LaRhPdGa$_{2}$ (P4/nmm) was studied in r²SCAN, where its distance between the nearest rhodium and gallium atoms equals 2.49 Å, its distance between the nearest palladium and gallium atoms equals 2.53 Å and its distance between the nearest lanthanum and rhodium atoms equals 3.25 Å.

Within r²SCAN, BaScF$_{6}$ (R-3m) is found to have a distance between the nearest scandium and fluorine atoms of 2.01 Å and a distance between the nearest barium and fluorine atoms of 2.73 Å.

ZrIrP (P-62m) was studied in r²SCAN, where its distance between the nearest iridium and phosphorus atoms equals 2.42 Å and its distance between the nearest zirconium and phosphorus atoms equals 2.62 Å.

WFe$_{4}$Al$_{5}$ (P4/mmm) was studied in r²SCAN, where its distance between the nearest iron and aluminum atoms equals 2.61 Å and its W–W nearest-neighbor distance equals 2.65 Å.

Within r²SCAN, La$_{2}$MgPt$_{3}$Zn$_{4}$ (P-4m2) is found to have a distance between the nearest platinum and zinc atoms of 2.60 Å, a distance between the nearest magnesium and zinc atoms of 2.63 Å and a distance between the nearest lanthanum and platinum atoms of 3.12 Å.

La$_{2}$MnRh$_{3}$P$_{4}$ (P-4m2) was studied in r²SCAN, where its distance between the nearest rhodium and phosphorus atoms equals 2.35 Å, its distance between the nearest manganese and phosphorus atoms equals 2.50 Å and its distance between the nearest lanthanum and phosphorus atoms equals 3.14 Å.

CaLaAsSe (R3m) was studied in r²SCAN+rVV10, where its distance between the nearest lanthanum and arsenic atoms equals 2.98 Å, its distance between the nearest calcium and arsenic atoms equals 3.01 Å and its distance between the nearest calcium and selenium atoms equals 3.05 Å.

Within r²SCAN, LaRuH5 (P21/m) is found to have a distance between the nearest ruthenium and hydrogen atoms of 1.67 Å and a distance between the nearest lanthanum and hydrogen atoms of 2.46 Å.

K$_{4}$Np$_{3}$TiS$_{8}$ (R-3m) was studied in r²SCAN+rVV10, where its distance between the nearest titanium and sulfur atoms equals 2.63 Å, its distance between the nearest neptunium and sulfur atoms equals 2.79 Å and its distance between the nearest potassium and sulfur atoms equals 3.13 Å.

MgMo$_{2}$Rh$_{3}$ (P4/mmm) was studied in r²SCAN, where its distance between the nearest molybdenum and rhodium atoms equals 2.67 Å and its distance between the nearest magnesium and rhodium atoms equals 2.73 Å.

MgRh$_{2}$Zn$_{2}$ (C2/m) was studied in r²SCAN, where its Zn–Zn nearest-neighbor distance equals 2.46 Å, its distance between the nearest rhodium and zinc atoms equals 2.55 Å and its distance between the nearest magnesium and rhodium atoms equals 2.67 Å.

Within r²SCAN, Ag10Ge3S11 (P-1) is found to have a distance between the nearest germanium and sulfur atoms of 2.18 Å and a distance between the nearest silver and sulfur atoms of 2.41 Å.

RhPdP (P4/nmm) was studied in r²SCAN, where its distance between the nearest palladium and phosphorus atoms equals 2.25 Å and its distance between the nearest rhodium and phosphorus atoms equals 2.34 Å.

Within r²SCAN+rVV10, C8H20Cl4N2Pb (P21/c) is found to have a distance between the nearest nitrogen and hydrogen atoms of 1.03 Å, a distance between the nearest hydrogen and carbon atoms of 1.09 Å, a distance between the nearest hydrogen and chlorine atoms of 2.14 Å and a distance between the nearest lead and chlorine atoms of 2.86 Å.

NbV$_{4}$Mo$_{3}$ (Pmmm) was studied in r²SCAN, where its distance between the nearest vanadium and molybdenum atoms equals 2.61 Å and its distance between the nearest niobium and vanadium atoms equals 2.66 Å.

CrPd6Au2 (P42/mnm) was studied in r²SCAN, where its distance between the nearest palladium and gold atoms equals 2.76 Å and its distance between the nearest chromium and palladium atoms equals 2.77 Å.